First-principles data

We ran DFT-r2SCAN on tetragonal SnZnIr2 [#139] and found that its bare intraband plasma frequency ħω_p is 6.68 eV, its smallest eigenvalue of the unscreened plasma frequency tensor is 5.95 eV, its lowest volume plasmon energy E_p is 19.77 eV, its plasmonic quality factor −ε_1/ε_2 at 633 nm is 0.02, its percentage of solar radiation absorbed by an opaque slab is 41 % and its fraction of daylight transmitted by a 10-nm-thick film is 35 %.